Simulation summary

compound & symmetry & case & functional & result \\
\hline
trigonal HfSnS$_{4}$ & P$\bar{3}$m1, #164 & at p = 1 GPa & LDA & m$_{h}$* (harmonic average over directions) 0.577 m_0 \\
trigonal In$_{3}$Al$_{3}$PAs$_{5}$ & P3m1, #156 & - & PET-OMat-S (machine-learned potential) & wavenumber of the lowest-lying optical phonon at the Brillouin zone centre (negative if imaginary) 32.73 cm-1 \\
orthorhombic AgAl$_{3}$ & Cmmm, #65 & under uniaxial strain of +1.6% in the [010] direction & r2SCAN & DOS within ~0.2 eV of E$_{F}$ 0.329 states/eV per atom \\
rhombohedral NaCoO$_{2}$ (sodium cobalt oxide) & R3m, #160 & - & PBE & cell volume per atom 9.9 Å³/atom \\